## L11 PtCo, (11-20)-oriented surface, 5.3 Å film
PBEsol results
avg. NN distance rNN: 2.470 Å
slab thickness between the outermost nuclei: 3.946 Å
shortest nearest-neighbor distance: 2.420 Å

## β-BeO, (001)-oriented surface, 8.1 Å film
r2SCAN results
avg. NN distance rNN: 1.571 Å
slab thickness between the outermost nuclei: 6.665 Å
shortest nearest-neighbor distance: 1.550 Å

## ZrTiSn2S8 (zirconium titanium tin sulfide) (space group P2)
LDA results
volume: 20.6 Å³ per atom

## Se (space group P3121), Br substituting for Se, 1 in 27
PBE results
calculated largest energy gap near the Fermi level: 0.216 eV
calculated energy gap between occupied and unoccupied states: 0.000 eV
expt.: undoped Se (P3121): band gap 1.74 eV

## LaYO3 (lanthanum yttrium oxide) (space group C2/m)
SevenNet-0 (machine-learned potential) results
formation enthalpy: -3.47 eV per atom

## ordered Sn0.5Ge0.5O2 (space group I4_1/a), (001)-oriented surface, 10.9 Å film
PBEsol+D3 results
ionisation energy: 7.72 eV

## RbLaF4 (rubidium lanthanum fluoride) (space group R-3m)
PBEsol+D3(BJ) results
calculated smallest direct gap: 6.523 eV

## ZrWC2 (zirconium tungsten carbide) (space group P-6m2), (11-20)-oriented surface, 4.6 Å film
PBEsol results
avg. NN distance rNN: 2.050 Å
slab thickness between the outermost nuclei: 3.179 Å
shortest nearest-neighbor distance: 1.979 Å

## OsSe2 (osmium selenide) (space group Pnnm), (010)-oriented surface, 8.9 Å film
SevenNet-l3i5 (machine-learned potential) results
surface energy per unit area: 0.81 J/m²

## L12 AuAg3
EAM (force field) results
bulk modulus: 113 GPa

## nickeline (NiAs) (space group P6_3/mmc), (11-20)-oriented surface, 5.5 Å film
PBE results
avg. NN distance rNN: 2.355 Å
slab thickness between the outermost nuclei: 3.697 Å
shortest nearest-neighbor distance: 2.320 Å

## TlBi intermetallic (space group F-43m), (110)-oriented surface, 19.4 Å film
PBEsol+D3 results
remark: doubtful: it includes the strain energy of another functional's geometry
surface energy per unit area: 0.39 J/m²

## graphite (C) (space group P63/mmc), under +3% of biaxial strain in the (0001) plane
GFN1-xTB (tight binding) results
calculated energy gap between occupied and unoccupied states: 0.000 eV

## Si2CGe (space group P3m1)
PBE results
lattice parameter a: 3.533 Å
c-axis lattice parameter: 5.972 Å
ρ: 3.621 g/cm³
avg. NN distance rNN: 2.062 Å
shortest nearest-neighbor distance: 1.923 Å

## ordered Sc0.5In0.5N (space group C2/m)
LDA results
remark: without LO-TO splitting
highest Γ-point phonon frequency: 598 cm^-1

## CoS2 (cobalt sulfide) (space group Pa-3), (001)-oriented surface, 8.1 Å film
PBEsol results
surface energy per unit area: 0.54 J/m²